Computed values

1. wurtzite AlN (P63mc), Ir at the Al position (Ir_{Al}), charge 0, spin 1, about C3v symmetry, nucleus: N with 4 Al at 1.87 to 1.90 Å, 4.79 Å from the atom with the most spin, mean of 6 alike: r2SCAN on HSE06 geometries (remark: in a test radical the isotropic part was over 25% off the all-electron value) a_iso(¹⁴N) 1.52 MHz, dipolar hyperfine coupling T of ¹⁴N (A∥ = A_iso + 2T) 0.33 MHz
2. wurtzite GaN (P63mc), interstitial H complexed with As at the N position (H_{i}–As_{N}), charge 0, spin 1/2, about Cs symmetry, nucleus: N with 1 H at 1.06 Å and 3 Ga at 1.90 Å, 2.87 Å from the atom with the most spin: DD-PBE0 on HSE06 geometries (remark: this charge is never the stable one) a_iso(¹⁴N) 59.4 MHz, dipolar hyperfine coupling T of ¹⁴N (A∥ = A_iso + 2T) 8.82 MHz, quadrupolar coupling constant C_Q for nitrogen-14 0.73 MHz, net spin within the atom's Voronoi cell 0.150 electrons
3. c-BN, interstitial H complexed with a vacancy on the N sublattice (H_{i}–V_{N}), charge +1, spin 1/2, about C3v symmetry, nucleus: N with 4 B at 1.49 to 1.58 Å, 2.98 Å from the atom with the most spin, mean of 3 alike: r2SCAN on HSE06 geometries (remark: in a test radical the isotropic part was over 25% off the all-electron value) a_iso(¹⁴N) 3.33 MHz, dipolar hyperfine coupling T of ¹⁴N (A∥ = A_iso + 2T) 1.24 MHz